DD-RSH-CAM predicts that Al4As3Sb (P-4m2) has a computed band gap of 1.7 eV.
r2SCAN gives La$_{2}$Pd$_{3}$CuGa$_{4}$ intermetallic (P-4m2, tetragonal) (-0.8% [100] uniaxial strain) (remark: doubtful) a N(E) within ~0.2 eV of E$_{F}$ of 0.597 states/eV per atom and a total energy per atom referenced to zero strain of 0.336 meV atom⁻¹.
optPBE-vdW predicts that calcium chromium oxide (Ca$_{2}$CrO$_{4}$) (I4/mmm, tetragonal) (under +4.5% shear between [110] and [001]) has a computed band gap of 0.0 eV.
LAK predicts that MoPdTe4 (P21/c) (remark: doubtful: it includes the strain energy of another functional's geometry) has a formation energy per atom of -0.1 eV atom⁻¹.